CdZn2Se2Te in P3m1, trigonal was studied in SevenNet-l3i5 (machine-learned potential), where its bulk modulus K equals 47 GPa.
Within MACE-MPA-0+D3(BJ) (machine-learned potential), K2HgSiSe4 in I-42m, tetragonal is found to have a bulk modulus K of 26 GPa.